Calculated properties

r2SCAN gives cubic Co4TiY [F-43m] an elastic constant (C11) of 165 GPa, an elastic constant (C12) of 123 GPa and an elastic constant (C44) of 64.6 GPa. r2SCAN gives orthorhombic IrMoV6 [Amm2] an elastic constant (C44) of 49.8 GPa, an elastic constant (C55) of 118 GPa and an elastic constant (C66) of 53.4 GPa.